{"compound": "K2CoSe2", "space_group": "Ibam", "method": "r2SCAN+rVV10 and HSE06", "electronic permittivity": 4.09, "ionic permittivity": 2.87, "refractive index": 2.02, "birefringence": 0.260, "reflectance below the gap": 0.114, "electronic polarisability [Å³ per formula unit]": 17.1}
{"compound": "Sr3Nb2O8", "space_group": "R-3m", "system": "holes", "method": "HSE06 + SOC", "Seebeck coefficient at 300 K (doping 1e+18 per cm³) [μV/K]": 759, "Seebeck coefficient at 300 K (doping 1e+19 per cm³) [μV/K]": 561, "Seebeck coefficient at 300 K (doping 1e+20 per cm³) [μV/K]": 363, "Seebeck coefficient at 300 K (doping 1e+21 per cm³) [μV/K]": 169}